Computed values

We ran HISS on a Si dangling bond (backed by two Si and one Ge, a model of the Pb1 centre) near the interface of SiO₂/Si₀.₇₅Ge₀.₂₅(001) strained to Si (1.0 Å into the Si0.75Ge0.25 from interface 1, total charge +1, reaction: Si-H + H in a bond of the channel → bare Si + H2) (remark: one path at one site in one model; the H2 is bound to the site; the same calculation in HSE06 missed its lab check) and found that its energy of the transition state relative to the neutral dangling bond alone, H2 in the gas and a hole at the valence edge of Si0.75Ge0.25 is 0.72 eV and its energy of the final state relative to the neutral dangling bond alone, H2 in the gas and a hole at the valence edge of Si0.75Ge0.25 is 0.15 eV.
When a Si dangling bond (Si₂Ge back-bonds) near the interface of HfO₂/SiO₂ with Si₀.₇₅Ge₀.₂₅(001) strained to the Si lattice (0.4 Å into the Si0.75Ge0.25 from interface 1, the upper (001) face of Si0.75Ge0.25 against SiO2, total charge +1, reaction: Si-H + H on an anion → bare Si + H2) is calculated with DFT (r2SCAN) (remark: one path at one site in one model; the same calculation in HSE06 missed its lab check), the energy of the transition state relative to the neutral dangling bond alone, H2 in the gas and a hole at the valence edge of Si0.75Ge0.25 is 1.18 eV and the energy of the final state relative to the neutral dangling bond alone, H2 in the gas and a hole at the valence edge of Si0.75Ge0.25 is 0.22 eV.